{"formula": "Ca3N2", "sg": "P-3m1", "xc": "DFT-r2SCAN", "bulk modulus [GPa]": 69}
{"formula": "Sc₄Pt₇Ge₆", "sg": "Im3̄m", "xc": "DFT-r2SCAN", "bulk modulus [GPa]": 157}